DFT results

DFT-PBEsol predicts that the (100) face of magnesium silver gallium sulfide Mg2AgGaS4 (I-42m) (8.5 Å film) has an electron affinity of 4.67 eV.